## Mo(110) with 3.6 I per nm² on its terrace, etch step *MoI + *I → MoI2(g) (the Mo is an adatom, and takes I from the terrace), 1.12 nm² cell
r2SCAN+rVV10 results
remark: other bonds change too
Bader charge of the reacting I atom at the transition state: -0.47 e